Calculated properties

We ran HISS on interstitial carbon near the interfaces of SiO₂ with the two polar faces of 4H-SiC (model 3) (5.4 Å into the 4H-SiC from interface 2, the C face, (000-1), of 4H-SiC against SiO2, bonded to 1 C + 2 Si at charge +2, bonded to 4 Si at charge -2) (remark: one site in one model; the defect moves or rebonds away from this site; its depth differs with its charge; the same calculation in HSE06 missed its lab check) and found that its transition level above valence band of 4H-SiC (-1/-2) is 3.39 eV.